Simulation summary

Q: What does r²SCAN+rVV10 shifted to the HSE06 gap give for CsAgHgS2 (cesium silver mercury sulfide) [No. 67]?
A: The refractive index at long wavelengths is 2.34, the electronic permittivity is 5.46, the refractive index at 589 nm is 2.51, the birefringence at long wavelengths is 0.035, the birefringence at 589 nm is 0.050 and the onset of direct absorption at 1 per μm is 2.74 eV.

Task: estimate the r²SCAN+rVV10 result for K3H2Cl [P-3m1].
Answer: distance to the next valence band 0.00 eV

Q: What does r²SCAN+rVV10 give for Y6PdBi2 intermetallic [No. 189]?
A: The net spin moment (with spin-orbit coupling) is 4.58 μB per formula unit.

Q: What does DFT-r2SCAN give for SrCa2Al6 intermetallic [No. 191]?
A: The bulk modulus is 42 GPa.